Calculated properties

With r²SCAN-D4/SMD//B3LYP-D4, we obtain for the breaking of the boron–oxygen bond of B(OH)F–OSi(OH)3, a molecular model of borosilicate glass, by solvent water (3 further explicit waters, in pure water, associative path) (remark: this method missed its lab check) a Gibbs free energy of association of the separated reactants into the reactant complex at 25 °C of 2.4 kJ mol⁻¹, a G_rel of the 1st TS (forming B–O bond, 25 °C, zero at separated reactants) of 16.2 kJ mol⁻¹, a ΔG of the first intermediate (adduct) vs. separated reactants at 25 °C of -4.6 kJ mol⁻¹, a second-intermediate free energy referenced to the free reactants (adduct, 25 °C) of 0.5 kJ mol⁻¹, a Gibbs energy of the third reaction intermediate (adduct) minus the summed Gibbs energies of the individual reactants at 25 °C of 12.4 kJ mol⁻¹ and a relative Gibbs energy of TS4 (B-O bond breaking, 25 °C, separated reactants set to zero) of 24.1 kJ mol⁻¹.
Calculations on the aqueous cleavage of the Si-N bond of Si(NH2)3-NHSi(OH)3 (a cluster model of silicon nitride) by acid hydrolysis with H3O⁺ (3 further explicit waters, etchant at 1 mol/L, associative path) with ωB97M-V/SMD//B3LYP-D4 (remark: this method missed its lab check) yield a Gibbs free energy of association of the separated reactants into the reactant complex at 25 °C of -23.6 kJ mol⁻¹, a G_rel of the 1st TS (forming Si–O bond, 25 °C, zero at separated reactants) of -5.8 kJ mol⁻¹, a ΔG of the first intermediate (adduct) vs. separated reactants at 25 °C of -17.7 kJ mol⁻¹, a second-intermediate free energy referenced to the free reactants (adduct, 25 °C) of -4.0 kJ mol⁻¹, a Gibbs free energy of TS3 (2 H transfers) relative to the separated reactants at 25 °C of 2.2 kJ mol⁻¹ and a Gibbs energy of the third reaction intermediate (adduct) minus the summed Gibbs energies of the individual reactants at 25 °C of -80.9 kJ mol⁻¹.